First-principles data

Compound; Symmetry; Case; Method; Remark; Result
SiH3(NiPr2) on an a-Si3N4 slab with 4.3 NH2 and 4.3 NH per nm²; -; associative (non-dissociative) adsorption at 0.86 nm⁻²; HSE06-D3//r2SCAN+rVV10; "not checked against measurements; one small patch, and a learned potential made the glass; the surface is metastable, as it has a lower form"; E_ads (negative for stable adsorption) -0.81 eV
decomposition of surface-bound CH3CNHC to surface-bound CH3CNC and hydrogen adatom on Ru(0001); -; -; rev-vdW-DF2; -; "N-H separation at the saddle point for the dissociating bond 1.53 Å; magnitude of the imaginary frequency at the transition state in the rigid-slab approximation 1118 cm-1; net adsorbate charge at the transition state from Bader analysis -0.76 e; zero-point energy contribution to the forward activation barrier -0.21 eV"
reaction IrH2Cl(g) + e⁻ → IrH2⁻(g) + Cl(g); -; -; ωB97M-V//ωB97X-D3(BJ); "not checked against measurements; unsure, as CCSD(T) disagrees; a ground state's spin is unsure"; thermochemical onset at 0 K 2.68 eV
diamond-cubic Ge; -; substitutional rhodium dopant (Rh_{Ge}), defect charge of -1; PBEsol (partly with r2SCAN force constants) + T-matrix; "not checked against measurements; rough, as its electronic state depends on the k-points; the host's gap nearly or wholly closes in this functional; the force constants are rough; sensitive to a small gap between the defect's levels"; resonance frequency for phonon scattering 0.69 THz
[NbO(O2)(OH)(H2O)3] in aqueous solution; -; "pentagonal bipyramidal, singlet, ligand bound by 2 O; ligand, in any protonation state: peroxide"; ωB97M-V/SMD//B3LYP-D4 with 12 explicit outer waters; -; total charge on the outer waters from IAO population analysis 0.12 e
cubic AlRh; Pm-3m; magnesium substitutional on rhodium (Mg_{Rh}); PBEsol + defect scattering theory; not checked against measurements; residual resistivity per atomic percent in the dilute limit 7.76 μΩ cm per at.%
amorphous SiO2 with a methylated surface, used as a model of SiOCH, having 2.8 Si-CH3 and 1.4 OH per square nanometer; -; "reaction [CHO2]* + Ru(tmm)(CO)3 → [CHO2]Ru(tmm)(CO)2* + CO (Ru(tmm)(CO)3 = tricarbonyl(trimethylenemethane)ruthenium) at a full inhibitor layer of HCOOH (bound by HCOOH + OH* → CHO2* + H2O; 1.4 per nm²), 1.45 nm² surface unit cell, gas-phase pressure of 10 Pa"; transition-state theory on optB88-vdW//r2SCAN+rVV10; "not checked against measurements; an unconfirmed saddle; one patch of a glass that a learned potential made; the slab may have a lower form; with estimated vibrations"; "log10 of the net rate per site in s⁻¹ at 150 °C, for this reaction in the absence of competing ones -15.4; log10 of the net rate per site in s⁻¹ at 250 °C, for this reaction in the absence of competing ones -12.6; log10 of the net rate per site in s⁻¹ at 350 °C, for this reaction in the absence of competing ones -10.6"
non-crystalline In–Ga–Zn oxide with [In]:[Ga]:[Zn] = 5:1:3; -; "Ga atom (bonded to 4 O; 3.58 Å from the defect) at an O vacancy (charge 0; the missing O was bonded to 1 Ga and 2 Zn; nearest metals Ga at 1.6 Å, Zn at 1.7 Å, Zn at 1.8 Å, In at 3.0 Å and Ga at 3.4 Å)"; DFT-r2SCAN; "such values missed their lab check; a learned potential made the glass"; "C_Q(⁷¹Ga) 16.6 MHz; η (EFG) 0.24"
periodic bulk crystal of InF3; R-3c; etch reaction InF3(s) + PMe3(g) → InF3(PMe3)(g); r2SCAN+rVV10; -; ΔE_overall per atom removed 1.92 eV
Mo(NtBu)2(NMe2)2 adsorbed on amorphous HfO2 with 6.7 OH per nm²; -; associative (non-dissociative) adsorption at 0.42 nm⁻²; r2SCAN+rVV10; "one small patch, and a learned potential made the glass; at best metastable, as a reacted form is lower in r2SCAN+rVV10"; "sum of the net atomic Bader charges over the adsorbate 0.07 e; vacuum level shift upon adsorption -0.49 eV"
the MnP-type NiSi(010) / 12.3 F atoms per nm² / MnP-type NiSi(010) junction; -; listed from the bottom up, close-packed rows parallel; DFT-r2SCAN; "this method missed its lab check; an idealized interface"; work of separation for the easiest cleavage plane 0.26 J/m2
pristine Ru(0001) compared to a-HfO2 with a surface OH density of 6.7 per nm²; -; "initial uptake of HfCl4 after the inhibitor trimethoxy(propyl)silane (100 Pa; a layer with a one-molecule gap in each cell wherever it stays), precursor supplied at 10 Pa"; transition-state theory on r2SCAN+rVV10 (no better than guessing on published processes); "this method missed its lab check on sticking probabilities; first steps on ideal surfaces, not a film's selectivity; one patch of a glass that a learned potential made; this approach missed its lab check on selectivity; uptake on Ru(0001) may be too high"; log10 of the Ru(0001)/HfO2 uptake rate ratio at 150 °C 0.0
zinc-blende SiGe; F-43m; C on Si's site next to a vacancy of Si, an ordered alloy, net spin 0 μB at charge 0 and 1 μB at charge -1; DFT-r2SCAN; "the same atoms are lower as another defect; the spin is unsure; such energies were too low in their lab check"; "classical (Franck-Condon) emission energy for radiative electron capture at charge 0 0.43 eV; vertical photoionisation energy for electron release from charge state -1 0.62 eV; vertical transition energy for radiative hole capture, initial charge state -1 0.15 eV; vertical excitation energy from the VBM to the defect level, initial charge state 0 0.35 eV"
non-crystalline In–Ga–Zn oxide with [In]:[Ga]:[Zn] = 4:2:3; -; "O atom (bonded to 2 In and 1 Ga; 2.64 Å from the defect) at interstitial H (charge +1; as a hydroxyl; nearest metals Zn at 2.4 Å, Zn at 2.5 Å, Ga at 2.6 Å, In at 2.7 Å and In at 2.8 Å)"; DFT-r2SCAN; "not checked against measurements; a learned potential made the glass; without the cell's charged background, about 0.2 eV higher per unit of positive charge; with the core hole its sign may differ"; "initial-state O 1s binding energy relative to the average for oxygen in the defect-free film -0.29 eV; initial-state ΔBE(O 1s) vs. the same atom without the defect 0.06 eV"
gaseous Pd(allyl)2⁻; -; doublet, anion of: bis(allyl)palladium; ωB97X-D3(BJ); the ion is at best metastable; zero-point energy 3.694 eV
dissociative attachment process e + CCl2Br2 → Br⁻ + CCl2Br in the gas phase; -; -; PBE0-D3(BJ)//ωB97X-D3(BJ); not checked against measurements; thermochemical onset at 0 K -1.12 eV
wurtzite ZnO with Sr on 4.17% of the cation sites; -; stress-free, one quasi-random Zn46Sr2O48 cell; DFT-PBEsol; the same calculation in r2SCAN+rVV10 missed its lab check; "electronic dielectric constant in the basal plane 5.10; ε_∞,∥ 5.15"
reaction SiCl2N(C(CH3)(NCH3))(CH3)* → SiClN(C(CH3)(NCH3))(CH3)* + Cl* on Sc/Si-terminated ScSi(010) (axes c < a < b); -; -; optB88-vdW//rev-vdW-DF2; "not checked against measurements; the program warned about an electronic state"; reaction energy for separately adsorbed reactants and products -1.14 eV
the reaction Al(N(CH3)2)2Cl* → Al(N(CH3)2)Cl* + N(CH3)2* on Al-terminated θ-CuAl2(001); -; -; rev-vdW-DF2; this method missed its lab check; "transition-state energy relative to the adsorbed reactant 0.56 eV; saddle-point energy with respect to the gaseous reactant -2.24 eV"
fluorinated α-Al2O3(0001) with 15.3 F/nm²; -; reaction Al* + 3 F* + Si(CH3)3(OCH3)(g) → Al vacancy + AlF2(OCH3)(g) + SiF(CH3)3(g) at a top Al atom (originally bonded to 3 O and 3 F), 1.37 nm² surface cell; ωB97M-V//r2SCAN+rVV10; r2SCAN+rVV10 missed its lab check on which materials etch; ΔE_overall per atom removed 4.62 eV
Pd_Mo point defect in suspended monolayer 2H-MoTe2; -; -; rev-vdW-DF2; -; preferred charge state when the Fermi level lies at the middle of the band gap 0.00 e
gas-phase dissociation GeH2(OMe) → GeH2 + OCH3; -; -; ωB97M-V//ωB97X-D3(BJ); not checked against measurements; ΔE_diss(0 K) 2.51 eV
hydroxylated (-111) surface of monoclinic ZrO2, with 4.5 bridging OH groups per nm²; -; reaction Ru(PhEt)(Et-chd) → Ru(PhEt)* + Et-chd (Ru(PhEt)(Et-chd) = (1-ethyl-1,4-cyclohexadiene)(ethylbenzene)ruthenium), 1.33 nm² supercell; ωB97M-V//r2SCAN+rVV10; "r2SCAN+rVV10 missed its lab check on barriers; a lower path may exist; a structure isn't fully relaxed"; "activation barrier relative to the adsorbed state 2.01 eV; TS energy relative to separated reactants 0.78 eV"
Si(110), with one H on each top Si atom; -; etch step (*Si)(*SiH)2SiH + H2O(g) + H2O(g) → (*Si)(*SiH)SiH(OH) + *SiH2 + H2O(g) (H2O breaking the Si-Si chain bond, with a second H2O as the proton's relay), 1.25 nm² cell; r2SCAN+rVV10; -; "change in zero-point energy from the adsorbed reactant to the transition state -0.05 eV; ZPE correction to the transition-state energy relative to the separated reactants 0.07 eV; zero-point contribution to the pre-reaction co-adsorption energy of the two molecules 0.12 eV; ZPE correction to the reaction energy (separated reactants → separated products) 0.03 eV"